Computed values

compound; symmetry; theory; remark; formation enthalpy [eV per atom]; observed
In1 Si1 Te3; P-31m; DFT-LDA; doubtful: it includes the strain energy of another functional's geometry; -0.17; -
Al5 Ru6 Sn1; Cmmm; SG4; -; -0.55; -
Y3Co7Ni2; R-3m; HSE; doubtful; -0.23; -
In2BPAs2; Pm; r²SCAN; -; -0.03; -
Cu1 Ni1 Pd1 Sn1; Pmmm; MACE-MPA-0 (machine-learned potential); -; -0.23; -
Sc4NiPd2Zn; R-3m; r²SCAN; -; -0.68; -
Al1 Ga1 K2 Se4; P1; GGA-PBEsol; -; -1.00; -
Se5 Sn6 Te1; P-3m1; PET-MAD-S 1.6 (machine-learned potential); -; -0.39; -
Se5 Sn2 Te1 Ti1; P3m1; DFT-LDA; doubtful: it includes the strain energy of another functional's geometry; -0.52; -
Au1 Ba1 Cu2; R-3m; GGA-PBEsol; -; -0.21; -
Nb1 Pt1; Pm-3m; r²SCAN-L; -; -0.26; -
WO2; I41/amd; GGA-PBEsol; -; -1.87; WO2 (P21/c): formation enthalpy -562.8 kJ/mol
Mg2Sc2Ti; I4/mmm; revTPSS; doubtful: it includes the strain energy of another functional's geometry; -0.01; -
Al1 Co1 Li1 Nb1; F-43m; WC; doubtful: it includes the strain energy of another functional's geometry; -0.35; -
In1 Ir7; Fm-3m; SevenNet-0 (machine-learned potential); -; 0.02; -
In3 Rh2 Ti3; P-62m; SevenNet-0 (machine-learned potential); -; -0.50; -